First-principles data

At the DD-PBE0 on HSE06 geometries level, mercury substituting for aluminum in AlN (charge +1, spin 1, about Cs symmetry, nucleus: N with 3 Al at 1.85 to 1.90 Å and 1 Hg at 2.11 Å, 3.52 Å from the atom with the most spin, mean of 2 alike) shows a ¹⁴N Fermi contact hyperfine constant of 1.17 MHz, a dipolar hyperfine coupling T of ¹⁴N (A∥ = A_iso + 2T) of 3.93 MHz, a quadrupolar coupling constant CQ for nitrogen-14 of 3.02 MHz and a Voronoi spin population of the atom of 0.175 electrons.